First-principles data

PBEsol+DMFT at 600 K with U = 11 eV gives hexagonal barium cobaltite (u: 11.0, double counting: following, kelvin: 600) a minimum of the magnetic-ion character at the VBM and at the CBM (DMFT, 0 if gapless or if the gap is set by a wide band) of 0.0 %.
r²SCAN predicts that As4Ba2Mn3Ru (No. 12) has a heat of formation of -0.85 eV per atom.
r2SCAN+rVV10 gives AsClOY (No. 164) a heat of formation of -2.61 eV per atom.
r²SCAN predicts that Co3Fe2Lu (No. 191) has a net magnetic moment μ of 1.62 μB/atom.
r²SCAN gives Mn2Te2Zr7 (No. 44) a heat of formation of -0.41 eV per atom.
r²SCAN gives H10Na6Pt3 (No. 139) a heat of formation of -0.40 eV per atom.
GGA-PBE predicts that FeBe3 (P63/mmc) (no spin) has a mean atomic volume of 8.3 Å3/atom.
r²SCAN predicts that NbVO5 (Pmn21) has a mean atomic volume of 13.1 Å3/atom.
r²SCAN predicts that Cu3MnO12Ru4 (No. 204) has a D_calc of 6.93 g/cm³, an energy relative to competing phases of 108 meV atom⁻¹, a cohesive energy E_c of 4.77 eV per atom and a DOS at E_F of 0.29 per eV per atom.
r²SCAN gives Ba12Ir2Mg3 (No. 71) a net magnetic moment μ of 0.19 μB/atom.
r2SCAN+rVV10 gives hafnium nitride chloride (No. 156) a D_calc of 6.93 g/cm³, an energy relative to competing phases of 279 meV atom⁻¹ and a cohesive energy E_c of 6.18 eV per atom.
r²SCAN gives Cu3La3Sb4 (No. 220) a heat of formation of -0.95 eV per atom.